Simulation summary

| crystal | symmetry | method | calculated band gap [eV] |
|---|---|---|---|
| CdZn2Te3 | P3m1 | LDA | 0.84 |